Simulation summary

## InP(110) at zero adsorbate coverage, etch step (*Br)(*P)InBr2 → the surface without it + InBr3(g) (InBr3 leaving; once the site has reacted with 3 Br2), 1.47 nm² cell
rev-vdW-DF2//r2SCAN+rVV10 results
remark: not checked against measurements; it's only for a move to another site
reaction energy to the adsorbed products, before desorption: -0.39 eV

## amorphous oxide with a metal composition of In:Ga:Zn = 2:1:2, O atom (bonded to 3 In and 1 Zn; 3.31 Å from the defect) at an O vacancy holding one H (charge -1; as H on metal; the missing O was bonded to 1 Ga and 3 Zn; nearest metals Zn at 1.7 Å, Ga at 2.1 Å, Zn at 2.5 Å, Zn at 2.8 Å and In at 2.8 Å)
HSE06 on r2SCAN geometries results
remark: such values missed their lab check; a learned potential made the glass; it may ionize in a larger cell; metals trap two of the electrons, and in HSE06 such forms are almost never as stable as charge +1
¹⁷O NMR quadrupolar coupling parameter C_Q: -2.74 MHz

## β-Ga2O3 (C2/m), interstitial As, charge +5, no free-carrier scattering, 1e20 defects/cm³
PBEsol (partly with r2SCAN force constants) + T-matrix and Boltzmann transport results
remark: the same calculation in r2SCAN missed its lab check on dopants that give free carriers; the defect's scattering is probably a little low; the longest shear waves are probably too slow
average defect scattering rate of 1 THz phonons from the force-constant difference alone: 3.4 ns⁻¹

## adsorbed NH3 on the iridium (211) surface already bearing 1.6 methylcyclopentadienyl groups per square nanometer, 1.82 nm² cell
rev-vdW-DF2 results
remark: this method missed its lab check on clean surfaces
adsorption energy ΔE_ads (exothermic negative): -1.18 eV